DFT results

Cu3Mo2O9 [Pnma]; r2SCAN meta-GGA; bulk modulus B_0 56 GPa
Hf₅Si₃N [P6₃/mcm]; r2SCAN meta-GGA; bulk modulus B_0 173 GPa
Mg₂VO₅ [Pnnm]; r2SCAN+U; bulk modulus B_0 82 GPa
EuAg₁₂Cd₅Sn₅SiTe₁₂Se₁₂ [C2]; r2SCAN+rVV10; bulk modulus B_0 42 GPa
NiPt₂ [P6₃/mmc]; r2SCAN meta-GGA; bulk modulus B_0 228 GPa
NiFe₄Te₄ [I4/m]; r2SCAN meta-GGA; bulk modulus B_0 57 GPa
InGa₂AlO₆ [Pbcn]; r2SCAN meta-GGA; bulk modulus B_0 173 GPa
SrBi2Se4 [Imma]; r2SCAN+rVV10; bulk modulus B_0 42 GPa
Sc₂MnAl₃ [R3̄m]; r2SCAN meta-GGA; bulk modulus B_0 90 GPa
Pd2AuAl [P4/mmm]; r2SCAN meta-GGA; bulk modulus B_0 166 GPa
Sr₃As₂O₆ [R3̄c]; r2SCAN meta-GGA; bulk modulus B_0 76 GPa
LuZr₂As₃ [P3̄m1]; r2SCAN meta-GGA; bulk modulus B_0 111 GPa
Ta4ReC4 [I4/m]; r2SCAN meta-GGA; bulk modulus B_0 305 GPa
ZnSnP₂ [P31m]; r2SCAN+rVV10; bulk modulus B_0 75 GPa; vs experiment: ZnSnP2 (chalcopyrite, I-42d): bulk modulus 69.4 GPa (298 K)
Fe₃Pd₅Al [C2]; r2SCAN meta-GGA; bulk modulus B_0 172 GPa
K₂WO₄ [C2/m]; r2SCAN meta-GGA; bulk modulus B_0 33 GPa
NaMoAs [P63/m]; r2SCAN+rVV10; bulk modulus B_0 46 GPa
Ba₃PtZrSe₃S₃ [Cc]; r2SCAN meta-GGA; bulk modulus B_0 42 GPa
MoO3 [R3]; r2SCAN+U; bulk modulus B_0 75 GPa
RbDy₂CuS₄ [Cmcm]; r2SCAN+rVV10; bulk modulus B_0 63 GPa
BaGa₂Se₄ [I422]; r2SCAN+rVV10; bulk modulus B_0 33 GPa
KBa₆Sr₈Gd(O₂)₁₆ [P1]; r2SCAN meta-GGA; bulk modulus B_0 74 GPa
Mg₇AlO₇ [P4/mmm]; r2SCAN meta-GGA; bulk modulus B_0 142 GPa
Zn₃BeTe₄ [Pmn2₁]; r2SCAN+rVV10; bulk modulus B_0 54 GPa